## TaC (space group Fm-3m, No. 225), Ag in an interstitial position
optB86b-vdW on r2SCAN geometries results
remark: not checked against measurements; it pushes an atom of C off its site
Ag defect formation energy (reference: elemental bulk Ag): 10.41 eV

## phosphosilicate glass (PSG) with P:Si = 1:8 (Si32P4O74 model), one Xe atom, min.-energy site, 1 cell, d(center–nearest atom) = 2.72 Å in pristine glass, min. contact d(Xe···O) = 2.98 Å
r2SCAN on r2SCAN+rVV10 geometries results
remark: not checked against measurements; the glass is a bond-switching model
dissolution energy (referenced to the free gas, negative if favorable): 0.69 eV

## CoSi2 (space group Fm-3m), Mo on Si's site
DFT (r2SCAN) results
remark: not checked against measurements
dissolution energy of Mo with elemental bulk Mo and Si as reference states: 0.71 eV

## AlNi (space group Pm-3m, No. 221), Ag-on-Al substitution
RPBE on r2SCAN geometries results
remark: not checked against measurements
dissolution energy of Ag with elemental bulk Ag and Al as reference states: 1.74 eV